First-principles data

[r2SCAN meta-GGA] Ir₈Rh₂Mn (space group C2/m): enthalpy of formation = -0.09 eV atom⁻¹
[r2SCAN+rVV10] Y6AsTe3S2 (space group C2/m): enthalpy of formation = -1.89 eV atom⁻¹
[r2SCAN meta-GGA] Cs₂ZrI₆O₁₈ (space group R3̄): enthalpy of formation = -0.95 eV atom⁻¹
[r2SCAN meta-GGA] Au₄Zr₃Ge₄ (space group Pm): enthalpy of formation = -0.48 eV atom⁻¹
[r2SCAN meta-GGA] AuPdYbSi₂ (space group I4̄m2): enthalpy of formation = -0.72 eV atom⁻¹
[r2SCAN+rVV10] C18H13NO4 (space group P-1): enthalpy of formation = -0.19 eV atom⁻¹
[r2SCAN meta-GGA] In₃CuPd₂Sc₃ (space group P6̄2m): enthalpy of formation = -0.71 eV atom⁻¹
[r2SCAN+rVV10] C12H8I4N2O2Ru (space group P-1): enthalpy of formation = -0.18 eV atom⁻¹
[r2SCAN+rVV10] GaLiNa₂Br₄ (space group Imma): enthalpy of formation = -1.42 eV atom⁻¹
[r2SCAN+rVV10] PuCr₂Tl₃Se₆ (space group C2/m): enthalpy of formation = -0.91 eV atom⁻¹
[r2SCAN meta-GGA] Zr₅Si₃ (space group I4/mcm): enthalpy of formation = -0.82 eV atom⁻¹ [observed: Zr5Si3 (P63/mcm): formation enthalpy = -613 kJ/mol]
[r2SCAN+rVV10] chalcopyrite-ordered GaSb₀.₅As₀.₅: enthalpy of formation = -0.31 eV atom⁻¹
[r2SCAN+rVV10] K₂CsAsS₄ (space group I4̄2m): enthalpy of formation = -1.01 eV atom⁻¹
[r2SCAN meta-GGA] Ir₆Fe₅W (space group Immm): enthalpy of formation = -0.18 eV atom⁻¹
[r2SCAN meta-GGA] BiTl₈ (space group I4/mmm): enthalpy of formation = -0.01 eV atom⁻¹
[r2SCAN meta-GGA] Zr₅Hf (space group P6/mmm): enthalpy of formation = -0.01 eV atom⁻¹
[r2SCAN meta-GGA] Fe₂Sb (space group P4/nmm): enthalpy of formation = 0.04 eV atom⁻¹
[r2SCAN meta-GGA] TaRh₃Sr₈O₁₆ (space group I4̄): enthalpy of formation = -2.53 eV atom⁻¹
[r2SCAN meta-GGA] TaCu₂F₈ (space group P3̄m1): enthalpy of formation = -2.52 eV atom⁻¹
[r2SCAN meta-GGA] Bi₂Ag₉Sr (space group R3̄m): enthalpy of formation = -0.07 eV atom⁻¹
[r2SCAN meta-GGA] InPt₆La₂B (space group R3̄m): enthalpy of formation = -0.94 eV atom⁻¹
[r2SCAN+rVV10] C14H12BrN5O2 (space group P-1): enthalpy of formation = -0.15 eV atom⁻¹
[r2SCAN meta-GGA] AgSbSe₂F₆ (space group C2/c): enthalpy of formation = -1.80 eV atom⁻¹
[r2SCAN meta-GGA] RhLiGeO₄ (space group Imma): enthalpy of formation = -1.68 eV atom⁻¹
[r2SCAN meta-GGA] K₂ZnH₄ (potassium tetrahydridozincate) (space group Pnma): enthalpy of formation = -0.33 eV atom⁻¹
[r2SCAN+rVV10] AcLaRb₂Se₄ (space group P2/m): enthalpy of formation = -2.09 eV atom⁻¹
[r2SCAN meta-GGA] BeCdSe₂ (space group Pmn2₁): enthalpy of formation = -0.80 eV atom⁻¹
[r2SCAN meta-GGA] K3BiF8 (space group C2/c): enthalpy of formation = -2.63 eV atom⁻¹
[r2SCAN meta-GGA] ZrScCSe (space group P6₃mc): enthalpy of formation = -1.38 eV atom⁻¹
[r2SCAN meta-GGA] BaCu(SeO4)2 (space group P-1): enthalpy of formation = -1.25 eV atom⁻¹
[r2SCAN meta-GGA] Sc6Mg5Sn (space group Cmmm): enthalpy of formation = -0.18 eV atom⁻¹
[r2SCAN meta-GGA] Pt₉HfY₂ (space group P4/mmm): enthalpy of formation = -1.10 eV atom⁻¹